Ir2NiO6 in P42/mnm, #136
functional: r2SCAN+U
bulk over shear modulus: 2.36
longitudinal sound speed: 6.23 km/s
transverse sound speed: 3.24 km/s
mean sound speed: 3.63 km/s
Debye temperature: 495 K
minimum lattice thermal conductivity: 1.5 W/(m K)

Hf3RhSi3 in Cmcm, #63
functional: r2SCAN
remark: metallic, and in good metals electrons carry most of the heat
bulk over shear modulus: 1.61
longitudinal sound speed: 5.59 km/s
transverse sound speed: 3.26 km/s
mean sound speed: 3.61 km/s
Debye temperature: 423 K
minimum lattice thermal conductivity: 1.0 W/(m K)

Ca2FeO6V in P21/c, #14
functional: r2SCAN+U
bulk over shear modulus: 1.87
longitudinal sound speed: 8.51 km/s
transverse sound speed: 4.76 km/s
mean sound speed: 5.30 km/s
Debye temperature: 712 K
minimum lattice thermal conductivity: 2.0 W/(m K)

Ga2Sn5Y4 in P2/m, #10
functional: r2SCAN
remark: metallic, and in good metals electrons carry most of the heat
bulk over shear modulus: 1.57
longitudinal sound speed: 4.40 km/s
transverse sound speed: 2.58 km/s
mean sound speed: 2.86 km/s
Debye temperature: 291 K
minimum lattice thermal conductivity: 0.62 W/(m K)

CuS5Y6 in C2/m, #12
functional: r2SCAN
remark: metallic, and in good metals electrons carry most of the heat
bulk over shear modulus: 1.63
longitudinal sound speed: 5.67 km/s
transverse sound speed: 3.29 km/s
mean sound speed: 3.65 km/s
Debye temperature: 391 K
minimum lattice thermal conductivity: 0.88 W/(m K)

CoSO4·H2O in C2/c
functional: r2SCAN+U
bulk over shear modulus: 2.12
longitudinal sound speed: 5.54 km/s
transverse sound speed: 2.98 km/s
mean sound speed: 3.33 km/s
Debye temperature: 462 K
minimum lattice thermal conductivity: 1.4 W/(m K)

Ba2HfO4 in Pbam, #55
functional: r2SCAN
bulk over shear modulus: 2.39
longitudinal sound speed: 4.77 km/s
transverse sound speed: 2.47 km/s
mean sound speed: 2.77 km/s
Debye temperature: 322 K
minimum lattice thermal conductivity: 0.82 W/(m K)

Al5Ru6Sc in Immm, #71
functional: r2SCAN
remark: metallic, and in good metals electrons carry most of the heat
bulk over shear modulus: 2.08
longitudinal sound speed: 6.53 km/s
transverse sound speed: 3.54 km/s
mean sound speed: 3.95 km/s
Debye temperature: 490 K
minimum lattice thermal conductivity: 1.3 W/(m K)